DFT results

non-crystalline InGaZnO₄ formed by cooling at 270 kelvin per picosecond, O atom (neighbours Ga at 1.90 Å (which has 3 O), Zn at 1.97 Å (5 O), Ga at 2.02 Å (4 O), In at 2.19 Å (6 O); 3.03 Å from the defect) at an O vacancy (charge +1; the missing O was bonded to 2 In and 1 Ga; nearest metals Ga at 1.8 Å, In at 2.0 Å, In at 2.5 Å, Ga at 3.5 Å and In at 3.5 Å)
functional: r2SCAN
remark: a learned potential made the glass; this form is never the stable one in HSE06
local s spin magnetization inside the PAW sphere: 0.005 electrons
on-site p spin magnetisation within the PAW radius: 0.043 electrons